Computed values

With vdW-DF-cx, we obtain for BN (boron nitride) (space group P-6m2, no. 187) an energy of formation of -1.34 eV/atom. In the lab, BN (phase not stated) shows a formation enthalpy of -60.7 kcal/mol (powder, 298 K, combustion calorimetry). Calculations on orthorhombic-I hafnium dioxide with LDA (remark: doubtful: it includes the strain energy of another functional's geometry) yield an energy of formation of -3.97 eV/atom. In the lab, HfO2 (phase not stated) shows a formation enthalpy of -3.919 eV/atom (298 K). Calculations on NbSb2 (niobium diantimonide) (space group C2/m, no. 12) with RPBE (remark: doubtful: it includes the strain energy of another functional's geometry) yield an energy of formation of -0.22 eV/atom. With WC, we obtain for BaTeO3 (space group P21/m) an energy of formation of -2.00 eV/atom. Calculations on CdZn5O6 (space group R3, no. 146) with r2SCAN (remark: doubtful: it includes the strain energy of another functional's geometry) yield an energy of formation of -1.57 eV/atom. Calculations on IrNiSi (space group P-62m, no. 189) with LDA (remark: doubtful: it includes the strain energy of another functional's geometry) yield an energy of formation of -0.54 eV/atom. With PBEsol, we obtain for Bi2AlRuO6 (space group R-3) an energy of formation of -1.59 eV/atom. With PET-OMAD-S (machine-learned potential), we obtain for HfZrN2 (space group Pmmn, no. 59) an energy of formation of -1.93 eV/atom. Calculations on InGaSb2 (space group Cm, no. 8) with PBEsol (remark: doubtful: it includes the strain energy of another functional's geometry) yield an energy of formation of -0.10 eV/atom. With PBE, we obtain for NaLiTa2O6 (space group R3, no. 146) an energy of formation of -2.68 eV/atom. Calculations on TaNbN2 (space group P3m1, no. 156) with LAK (remark: doubtful: it includes the strain energy of another functional's geometry) yield an energy of formation of -1.20 eV/atom. With WC, we obtain for In5AlAs5P (space group Pmm2) (remark: doubtful: it includes the strain energy of another functional's geometry) an energy of formation of -0.24 eV/atom. Calculations on MgCdZn3S5 (space group R3m, no. 160) with LDA yield an energy of formation of -0.95 eV/atom. With PBE, we obtain for Nb4CN4 (space group I4/m, no. 87) an energy of formation of -0.89 eV/atom. With optB88-vdW, we obtain for MoSTe (space group P-3m1, no. 164) (remark: doubtful: it includes the strain energy of another functional's geometry) an energy of formation of -0.51 eV/atom. Calculations on a sheet of TaRhTe3S with RPBE (remark: doubtful: it includes the strain energy of another functional's geometry) yield an energy of formation of -0.54 eV/atom. With RPBE, we obtain for Ta6HgSn (space group Pm-3, no. 200) (remark: doubtful: it includes the strain energy of another functional's geometry) an energy of formation of 0.18 eV/atom. With revPBE+D3(BJ), we obtain for AgTe3 (space group Im-3m, no. 229) an energy of formation of 0.00 eV/atom. With revPBE, we obtain for CdBiO2Br (space group P21/m, no. 11) an energy of formation of -1.04 eV/atom. Calculations on TaNbW2S8 (space group P1) with revPBE (remark: doubtful: it includes the strain energy of another functional's geometry) yield an energy of formation of -0.78 eV/atom. With PBE, we obtain for BaSrMg2 (space group Cm) an energy of formation of -0.02 eV/atom. Calculations on Ba2TiNbO6 (space group P4/mmm) with PBEsol yield an energy of formation of -3.11 eV/atom. Calculations on Ba2LaNbO6 (space group C2/m) with AM05 (remark: doubtful: it includes the strain energy of another functional's geometry) yield an energy of formation of -3.10 eV/atom. Calculations on CaCu5-type SrPt5 with PBE yield an energy of formation of -0.54 eV/atom.